crystal	space group	method	result
RbBaCuCl4	P2_1/m, monoclinic	r2SCAN+rVV10	rubidium 4p occupation number per atom 6.0; rubidium 4p band centre (filled states only, valence band top at zero) -10.74 eV; barium 5p occupation number per atom 6.0; barium 5p band centre (filled states only, valence band top at zero) -12.75 eV; copper 3d occupation number per atom 9.8; copper 3d band centre (filled states only, valence band top at zero) -0.64 eV
C22H36N4O8	P-1, triclinic	r2SCAN+rVV10	formation energy per atom -0.31 eV/atom
YIr6Ge4	P-6m2, hexagonal	r2SCAN	incompressibility 234 GPa
LaRh2Ge	Cmcm	r2SCAN	formation energy per atom -0.93 eV/atom
Ag5Au6Ga	Cmmm, orthorhombic	r2SCAN	average net Bader charge per Ag atom 0.20 e; average net Bader charge per Au atom -0.27 e; average net Bader charge per Ga atom 0.61 e
CaMnTi2O6	P4_2mc, tetragonal	r2SCAN+U	valence-band separation E_v1 − E_v2 within the VBM spin channel 0.49 eV
Ta2RhB2	P4/mbm, tetragonal	r2SCAN	principal EFG component V_zz at the B site -0.29 ×10²¹ V/m²; η of the EFG at B 0.26; magnitude of C_Q(B) 0.281 MHz; highest B NQR frequency 0.142 MHz
BaPtCuAl5	Imm2, orthorhombic	r2SCAN	barium 5p occupation number per atom 5.9; E_F-referenced center of mass of the occupied Ba 5p partial DOS -13.35 eV; platinum 5d occupation number per atom 9.1; E_F-referenced center of mass of the occupied Pt 5d partial DOS -4.52 eV; copper 3d occupation number per atom 9.7; E_F-referenced center of mass of the occupied Cu 3d partial DOS -4.04 eV
ordered Ga0.25Al0.75Sb	P-43m, cubic	r2SCAN+rVV10	incompressibility 57 GPa
BaCa2Bi2O7	I4/mmm	r2SCAN	VLT (10 nm film) 88 %; spectral extent of optical hyperbolicity 0.54 eV; mean imaginary part of the interband dielectric function from 800 to 2500 nm 3.1
Y6SnSe2S3	C2/m, monoclinic	r2SCAN	absorption cross section per unit volume of a small sphere in water from 400 to 700 nm 28 μm²/μm³; absorption cross section per unit volume of a small sphere in water from 700 to 1350 nm 12 μm²/μm³
Rb4PaO5	I4	r2SCAN	mean Rb Bader volume 26.3 Å^3; mean Pa Bader volume 17.7 Å^3; mean O Bader volume 18.0 Å^3